Computed values

OFR2 run on Zr8Cu2FeNi (space group P422) (remark: doubtful: it includes the strain energy of another functional's geometry) finished: excess enthalpy over a mechanical mixture of I422 Zr4CuNi and I422 Zr4CuFe = -0.400 meV/atom